First-principles data

gaseous GeH3(OiPr), name: isopropoxygermane; G0W0@ωB97X-D3(BJ)//ωB97X-D3(BJ); binding energy of occupied level 7 counted down from the HOMO, degenerate levels counted once: 13.9 eV; binding energy of occupied level 8 counted down from the HOMO, degenerate levels counted once: 14.9 eV; binding energy of occupied level 9 counted down from the HOMO, degenerate levels counted once: 15.5 eV; binding energy of occupied level 10 counted down from the HOMO, degenerate levels counted once: 16.1 eV; binding energy of occupied level 11 counted down from the HOMO, degenerate levels counted once: 18.5 eV; binding energy of occupied level 12 counted down from the HOMO, degenerate levels counted once: 19.6 eV
gaseous IrHF, name: fluorohydridoiridium; G0W0@ωB97X-D3(BJ)//ωB97X-D3(BJ) (remark: not checked against measurements; a ground state's spin is unsure); binding energy of occupied level 7 counted down from the HOMO, degenerate levels counted once: 13.5 eV; binding energy of occupied level 8 counted down from the HOMO, degenerate levels counted once: 14.2 eV; binding energy of occupied level 9 counted down from the HOMO, degenerate levels counted once: 14.2 eV; binding energy of occupied level 10 counted down from the HOMO, degenerate levels counted once: 15.1 eV; binding energy of occupied level 11 counted down from the HOMO, degenerate levels counted once: 34.7 eV
gaseous VI4, name: vanadium tetraiodide; G0W0@ωB97X-D3(BJ)//ωB97X-D3(BJ) (remark: not checked against measurements); binding energy of occupied level 7 counted down from the HOMO, degenerate levels counted once: 11.1 eV; binding energy of occupied level 8 counted down from the HOMO, degenerate levels counted once: 11.2 eV; binding energy of occupied level 9 counted down from the HOMO, degenerate levels counted once: 11.3 eV; binding energy of occupied level 10 counted down from the HOMO, degenerate levels counted once: 11.4 eV; binding energy of occupied level 11 counted down from the HOMO, degenerate levels counted once: 12.2 eV; binding energy of occupied level 12 counted down from the HOMO, degenerate levels counted once: 21.1 eV
gaseous GeF2I2, name: difluorodiiodogermane; G0W0@ωB97X-D3(BJ)//ωB97X-D3(BJ); binding energy of occupied level 7 counted down from the HOMO, degenerate levels counted once: 16.0 eV; binding energy of occupied level 8 counted down from the HOMO, degenerate levels counted once: 16.6 eV; binding energy of occupied level 9 counted down from the HOMO, degenerate levels counted once: 19.0 eV